formula & system & method & remark & ⁶⁷Zn quadrupole coupling constant (C_Q) [MHz] & quadrupolar asymmetry \\
\hline
non-crystalline InGaZnO4 & Zn atom (bonded to 4 O; to 3 O without the defect; 2.69 Å from the defect) at interstitial H (charge +1; as a hydroxyl; nearest metals Ga at 2.5 Å, Zn at 2.5 Å, Zn at 2.7 Å, Ga at 2.7 Å and Ga at 2.8 Å) & r²SCAN & such values missed their lab check; a learned potential made the glass; includes a lasting rearrangement of the glass & 41.8 & 0.46 \\